Simulation summary

Compound & Method & Remark & Result \\
\hline
Cl on N's site beside a vacancy of N in free-standing monolayer h-BN & rev-vdW-DF2 & not checked against measurements & formation energy when neutral (from Cl2 gas and N2 gas) 10.15 eV \\
Ru on Mo's site beside an adatom of H in free-standing monolayer 2H-MoS2 & rev-vdW-DF2 & not checked against measurements & formation energy when neutral (from hcp Ru, H2 gas and bcc Mo) 3.23 eV \\
free-standing pentagonal PdSe$_2$ ML with Si on one Se site & r2SCAN+rVV10 & not checked against measurements & formation energy when neutral (from diamond-structure Si and solid Se) 0.65 eV \\
Co_Mo–V_Te complex in free-standing monolayer 2H-MoTe$_2$ & rev-vdW-DF2 & a lower bound, as the guest's own compounds aren't counted; not checked against measurements & formation energy when neutral (Mo-rich, with Co from hcp Co) 2.83 eV; formation energy when neutral (Te-rich, with Co from hcp Co) 2.57 eV \\
NO on Se's site in free-standing monolayer InSe & r2SCAN+rVV10 & a lower bound, as the guest's own compounds aren't counted; not checked against measurements & formation energy when neutral (In-rich, with N from N2 gas and O from O2 gas) -0.20 eV; formation energy when neutral (Se-rich, with N from N2 gas and O from O2 gas) 1.00 eV \\
NO group replacing one Se atom in a suspended 1T-PtSe$_2$ monolayer & r2SCAN+rVV10 & depends on the cell's size; not checked against measurements & formation energy when neutral (from N2 gas, O2 gas and solid Se) 1.31 eV \\
OH on S's site in free-standing monolayer WSSe (Janus 2H) & rev-vdW-DF2 & a carrier spreads over the cell; not checked against measurements & formation energy when neutral (from O2 gas, H2 gas and α-S) 0.15 eV \\
adsorbed Cl atom on suspended monolayer WSe$_2$ (2H phase) under 2% biaxial compression & r2SCAN+rVV10 & not checked against measurements & formation energy when neutral (from Cl2 gas) 0.33 eV \\